formula & symmetry & functional & result \\
\hline
ZnAl2SnO6 & R3 & r²SCAN & lowest zone-center optical phonon frequency (negative if imaginary) 142.2 cm-1; ⟨ε∞⟩ 3.692; n_avg (long-wavelength limit, mean over directions) 1.921; birefringence Δn (ne − no) -0.049 \\
Li1 Pd2 Pt1 & P4/mmm & HSE06 & lowest zone-center optical phonon frequency (negative if imaginary) 123.6 cm-1 \\